| Formula | Symmetry | System | Method | Result |
|---|---|---|---|---|
| Al3Ag | Pm-3m | (111) surface, 9.3 Å film | GGA-PBE | work function 4.04 eV |
| TaNbWCo9 | R3m | - | GGA-PBEsol | density 12.02 g/cm³; mean distance to the nearest neighbour 2.451 Å; lattice constant a 5.067 Å; lattice constant c 18.42 Å; mean distance from Ta to its 12 nearest neighbours 2.547 Å; mean distance from Nb to its 12 nearest neighbours 2.543 Å |
| ordered Zr0.5Ti0.5H | Pmmm | neutral Zr vacancy (V_Zr), 32 atoms per supercell, pure elements as reference | MACE-MPA-0 (machine-learned potential) | formation energy 2.07 eV |
| NiFe3B4 | Imm2 | - | GGA-PBEsol | lattice constant a 2.912 Å; lattice constant b 2.912 Å; lattice constant c 14.66 Å; density 7.198 g/cm³; mean distance to the nearest neighbour 1.947 Å; mean distance from Ni to its 7 nearest neighbours 2.125 Å |